Task: estimate the GGA-PBEsol result for the rhenium boride ReB6 (space group P-6m2).
Answer: αK_T (PBEsol, 300 K) 3.68 MPa/K

Task: estimate the r2SCAN+rVV10 result for the nickel ruthenium antimonide NiRuSb2 (space group P21/m).
Answer: formation energy per atom -0.20 eV/atom

Task: estimate the HSE result for InGeSbO6 (space group P312).
Answer: calculated band gap Eg 3.56 eV

Task: estimate the r2SCAN+rVV10 result for beta-V2O5.
Answer: lowest principal lattice thermal conductivity at 300 K from the phonon Boltzmann equation with r2SCAN force constants 2.19 W/m·K, relative coherence contribution to the lattice thermal conductivity at 300 K (BTE, r2SCAN) 7 %, r2SCAN+vdW average phonon linewidth-to-frequency ratio at 300 K 2.3 %, lattice thermal conductivity anisotropy κ_max/κ_min at 300 K (dispersion-corrected r2SCAN) 5.3, Λ50 at 300 K (phonon BTE, r2SCAN) 18.6 nm and mean κ_lat at 300 K with no phonon–isotope scattering (r2SCAN phonon BTE) 6.87 W/m·K

Task: estimate the r²SCAN result for Pb(OH)Cl (space group C2/m).
Answer: high-frequency dielectric constant ε∞ (r2SCAN) 4.34

Task: estimate the r²SCAN result for the protactinium rhenium oxide PaReO6 (space group R-3).
Answer: density 6.92 g cm⁻³ and cohesive energy Ec 6.40 eV/atom

Q: What does GGA-PBEsol give for MnP-type PdGe (space group Pnma)?
A: The magnetization M is 0.00 Bohr magnetons per atom.

Q: What does r²SCAN give for intermetallic Ru2VGa (space group I4/mmm)?
A: The magnetization M is 0.00 Bohr magnetons per atom.